- t-hafnium oxide, (100) facet, 3.6 Å thick: optB88-vdW (remark: doubtful: the cells may differ in a second way, such as a distortion that only some of them made, so their differences needn't come from the stated change) calculated min. direct gap 4.100 eV [lab value: bulk HfO2 (phase not stated): smallest direct gap 5.9 eV]
- Bi<sub>2</sub>GaZr<sub>3</sub>Hf<sub>3</sub> in No. 189: DFT (r2SCAN) Debye characteristic temperature from elastic data 276.7 K
- Ga<sub>2</sub>Fe<sub>3</sub> in No. 166: DFT (r2SCAN) DOS within ~0.2 eV of E<sub>F</sub> 0.586 states/eV per atom, spin polarization near the Fermi level -50.89 %, largest atomic spin magnetic moment 2.572 Bohr magnetons
- GaSI in Pmn21: HSE06+D3(BJ) calculated widest band gap in the vicinity of the Fermi level 2.022 eV, calculated E<sub>LUMO</sub> − E<sub>HOMO</sub> 2.022 eV
- TiWC<sub>2</sub> in No. 25, neutral titanium-on-tungsten antisite defect, cell size N<sub>atoms</sub> = 32: DFT (PBEsol) DOS within ~0.4 eV of E<sub>F</sub> 0.747 states/eV per atom
- Mg<sub>4</sub>SrBa<sub>5</sub> in No. 123, lithium-on-magnesium substitution (site 1 of 2), site fraction 1/16: DFT (r2SCAN) a-axis length 4.396 Å, unit cell dimension c 23.91 Å, average of the 8 shortest interatomic distances from the doping site 3.832 Å, ΔV<sub>atom</sub>/V<sub>atom</sub> 0.286 %
- Ti<sub>2</sub>CSb in No. 166, (11-20) facet, 8.0 Å thick: HISS work function φ 4.0 eV
- A15 AlMo<sub>3</sub> in No. 223, niobium-on-aluminum substitution, site fraction 1/8: hybrid DFT (HSE06) DOS within ~0.4 eV of E<sub>F</sub> 0.372 states/eV per atom
- Sn<sub>3</sub>Pd<sub>4</sub>Sr<sub>2</sub>As in No. 115, nickel-on-palladium substitution (site 3 of 3), site fraction 1/16: DFT (PBEsol) DOS within ~0.4 eV of E<sub>F</sub> 0.493 states/eV per atom
- half-Heusler PtHoSb: DFT (PBEsol) DOS within ~0.4 eV of E<sub>F</sub> 1.883 states/eV per atom, spin polarization near the Fermi level -82.74 %, largest atomic spin magnetic moment 3.690 Bohr magnetons
- Ga<sub>2</sub>Zn<sub>3</sub>MgP<sub>2</sub>N<sub>8</sub> in No. 1: DFT (r2SCAN) V/N 11 Å^3/atom
- hexagonal delafossite CuYO<sub>2</sub>, bismuth-on-copper substitution, site fraction 1/8: DFT (r2SCAN) a-axis length 3.521 Å, unit cell dimension c 11.63 Å, average of the 2 shortest interatomic distances from the doping site 2.245 Å, ΔV<sub>atom</sub>/V<sub>atom</sub> 2.009 %
- β-Ga2Se3 in Cc, In substituting for Ga (site 2 of 2), 1 in 12: vdW-DF3-opt1 calculated widest band gap in the vicinity of the Fermi level 0.977 eV, calculated E<sub>LUMO</sub> − E<sub>HOMO</sub> 0.977 eV [lab value: undoped Ga2Se3 (β, Cc): band gap 2.04 eV (77 K, indirect, electroabsorption)]
- Pt3SeS3Te2 in P3m1, neutral Te vacancy (site 2 of 2), 36-atom cell, from the pure elements: rVV10 formation enthalpy 1.5 eV
- barium oxide in No. 194, (10-10) facet, 7.8 Å thick: DFT (r2SCAN) electron affinity 0.8 eV [lab value: BaO (Fm-3m): electron affinity 1.3 eV]
- rhombohedral indium oxide, gold-on-indium substitution, 25% Au doping: r²SCAN+SOC net spin magnetisation per cell 1.946 Bohr magnetons, largest atomic spin magnetic moment 0.869 Bohr magnetons, largest orbital moment magnitude on any atom 0.295 Bohr magnetons
- CoHfYAs<sub>2</sub> in No. 186, (10-10) facet, 10.4 Å thick: DFT (PBEsol) surface energy per unit area 2.0 J m⁻²
- Ta<sub>3</sub>HfSi<sub>2</sub> in No. 42, (110) facet, 4.4 Å thick: DFT (PBEsol) work function φ 4.0 eV
- In4Ga4P3As5 in Pm, neutral As-on-In antisite (site 4 of 4), 32-atom cell: DFT (r2SCAN) mean outward displacement of first-shell atoms from the defect site -0.018 Å, max. displacement of host atoms 0.156 Å
- ThOI2 in R3m: rVV10 (remark: without LO-TO splitting) top zone-centre optical mode 322 cm-1
- MnCaAsH in No. 129, (100) facet, 3.8 Å thick: DFT (PBEsol) DOS within ~0.2 eV of E<sub>F</sub> 0.706 states/eV per atom, spin polarization near the Fermi level -48.62 %, largest atomic spin magnetic moment 2.990 Bohr magnetons
- CoMoNbTi in No. 44, (100) facet, 11.1 Å thick: MACE-MPA-0 (machine-learned potential) surface energy per unit area 2.4 J m⁻²
- La<sub>4</sub>GePTe<sub>2</sub> in No. 10, bromine-on-phosphorus substitution, site fraction 1/4: DFT (r2SCAN) a-axis length 7.699 Å, lattice parameter b 4.462 Å, unit cell dimension c 7.891 Å, average of the 6 shortest interatomic distances from the doping site 3.222 Å, ΔV<sub>atom</sub>/V<sub>atom</sub> 0.338 %
- Sc<sub>4</sub>MgCaO<sub>8</sub> in No. 160: evGW0@r²SCAN calculated widest band gap in the vicinity of the Fermi level 6.681 eV, calculated E<sub>LUMO</sub> − E<sub>HOMO</sub> 6.681 eV